Within HSE06, W on Ti's site in tetragonal SrTiO3 (I4/mcm) (charge +1, spin 1/2, about C1 symmetry, nucleus: W with 6 O at 1.88 to 1.97 Å, part of the defect and with the most spin) (remark: transition-metal guests' couplings missed their lab check; much of the isotropic part may be the PAW potential's error; the PAW potential made test molecules' isotropic parts too large; some of the distortion may be the host's own; the orbital term is left out, and may be large; the isotropic part lacks core polarization; in a test radical the isotropic part was over 25% off the all-electron value) is found to have a principal ¹⁸³W hyperfine value (smallest in size) of -87.7 MHz, a principal ¹⁸³W hyperfine value (middle in size) of -88.1 MHz and a principal ¹⁸³W hyperfine value (largest in size) of -152 MHz.
A vacancy–W defect pair (VO–WHf) in monoclinic HfO2 (P21/c) (charge 0, spin 1, on the O site with 4 Hf at a mean 2.20 Å, about C1 symmetry, nucleus: W with 6 O at 2.06 to 2.19 Å, part of the defect and with the most spin) was studied in HSE06 (remark: transition-metal guests' couplings missed their lab check; much of the isotropic part may be the PAW potential's error; the PAW potential made test molecules' isotropic parts too large; the orbital term is left out, and may be large; the isotropic part lacks core polarization; in a test radical the isotropic part was over 25% off the all-electron value), where its principal ¹⁸³W hyperfine value (smallest in size) equals -127 MHz, its principal ¹⁸³W hyperfine value (middle in size) equals -145 MHz and its principal ¹⁸³W hyperfine value (largest in size) equals -159 MHz.